Computed values

Al3Cu4Ag3 in P3m1, +1.5% biaxial strain in the (0001) plane | r²SCAN | strain component in the direction normal to (0001): -1.292 %
Se (elemental selenium) in P3121 | PBEsol | theoretical electronic band gap: 0.4 eV [lab value: band gap 1.8 eV (grey (trigonal))]
MgSr2B2Se6 in C2/m | PBEsol | crystallographic density D_x: 4.411 g/cm³ | ⟨d_NN⟩: 2.218 Å | unit cell dimension a: 11.54 Å | unit cell dimension b: 6.667 Å | c: 7.696 Å | conventional unit cell angle β: 117.9 degrees
InCuCl4 in P2/m | PET-OMAD-S+D3(BJ) (machine-learned potential) | volume: 21 A^3/atom
ordered Ta0.5Nb0.5Cr2 in F-43m, +2% biaxial strain in the (001) plane | PBEsol | crystallographic density D_x: 9.783 g/cm³ | ⟨d_NN⟩: 2.544 Å | minimum first-shell distance around Nb: 2.795 Å | maximum first-shell Nb–neighbour separation r_max: 2.985 Å | strain component in the direction normal to (001): -2.566 %
B4PAs2Sb in Pmm2 | GFN1-xTB (tight binding) | volume: 14 A^3/atom
HgCdSSe in P3m1, -1.6% uniaxial strain along [0001] | PBEsol+D3 | frequency of the lowest Γ-point optical mode (negative values denote imaginary frequencies): 27.89 cm⁻¹
HFeO2 in Cm | PBEsol | ⟨d_NN⟩ (Fe site, 6-fold coordination): 2.014 Å
alpha-elemental boron | HSE06+D3(BJ) | theoretical electronic band gap: 2.1 eV [lab value: B (phase not stated): band gap 1.5 eV (300 K)]
Li5SbO5 in C2/m | LDA | CBM effective mass: 0.56 mₑ
R8 elemental silicon | PBE (remark: doubtful) | Debye temperature from elastic constants: 620.2 K [lab value: Si (Fd-3m): Debye temperature 625 K (approximate value)]
Cu4In3AlO8 in C2/m | PBE (remark: doubtful: it includes the strain energy of another functional's geometry) | formation enthalpy: -1.3 eV per atom